First-principles data

At the r2SCAN level, an O atom (bonded to 3 In and 1 Zn at 2.08 to 2.27 Å) in low-density non-crystalline InGaZnO₄ (mass density 4.75 g/cm³) (undefected host, quenched structure no. 3) (remark: such values missed their lab check; a learned potential made the glass) shows a ¹⁷O quadrupole coupling constant (C_Q) of 1.86 MHz and a quadrupolar asymmetry of 0.74.